formula & space group & method & result & experimental value \\
\hline
Zr$_{5}$Al$_{4}$ & P6$_{3}$/mcm & r²SCAN & ratio of the second-greatest to the greatest of the three principal plasma energies 0.59; share of sunlight that a flat surface absorbs 44 %; plasmonic quality −ε1/ε2 at 1550 nm 0.29; reflectance at 1550 nm 70 %; contrast of the reflectance between polarisations at 1550 nm 13 points & - \\
Pd$_{3}$AgBi & P2$_{1}$/m & PBEsol & bulk modulus 145 GPa & - \\
SrPd$_{2}$Sn$_{2}$(100) surface & P2$_{1}$/m & r²SCAN & work function 3.91 eV & - \\
CaZn$_{3}$Ti$_{4}$O$_{12}$ & Im$\bar{3}$ & r2SCAN+U & density 4.99 g/cm³; energy above competing phases 45 meV/atom & - \\
wurtzite-derived Mg$_{2}$SbN$_{3}$ & - & Boltzmann equation in the hybrid HSE06 & share of the lattice thermal conductivity that is tunnelling between modes at 300 K by the Boltzmann equation in HSE06 0.38 %; ratio of the best direction's lattice thermal conductivity to the worst's at 300 K by the Boltzmann equation in HSE06 1.27; lattice thermal conductivity in its worst direction at 300 K by the Boltzmann equation in HSE06 38.09 W/(m K); mean width of the phonons, as a share of their frequency, at 300 K by the Boltzmann equation in HSE06 0.49 %; mean lattice thermal conductivity at 300 K by the Boltzmann equation in HSE06 41.75 W/(m K); mean lattice thermal conductivity in HSE06 at 300 K in grains of 50 nm 11.5 W/(m K) & - \\
cubic AlSb & - & r²SCAN & electronic permittivity by r2SCAN 10.15 & electronic permittivity = 10.2 (cubic) \\
SrNb$_{2}$O$_{4}$ & Pbcm & G0W0@r2SCAN, with spin-orbit coupling where it matters, at 300 K & density-of-states mass of the electrons by G0W0 2.83 mₑ & - \\
K$_{2}$SiAs$_{2}$ & Ibam & DD-r2SCANH with spin-orbit coupling & excess of the least direct gap over the band gap by DD-r2SCANH 0.35 eV & - \\
PbS$_{2}$ & P$\bar{3}$m1 & r2SCAN's bands fitted to HSE06's (with spin-orbit coupling) & band gap of the bands used, in HSE06 with spin-orbit coupling 0.87 eV & - \\
MnGaGeO5 & #58 & HSE06, on the structure from r2SCAN+U & electronic permittivity 3.41 & - \\
Hf$_{5}$ZnSnSb$_{2}$(100) surface & Cmcm & r²SCAN & work function 4.19 eV & - \\
Y$_{2}$Co$_{3}$ & Cmce & r2SCAN+rVV10 & density 6.60 g/cm³; energy above competing phases 10 meV/atom; cohesive energy 4.84 eV/atom; states at Fermi level 0.68 per eV per atom & - \\